At the PET-OMAD-S (machine-learned potential) level, MgW (Cmmm) (-0.75% biaxial strain in the (001) plane) shows a strain energy of 2.635 meV per atom and an average in-plane stress (tensile positive) of -3.370 GPa.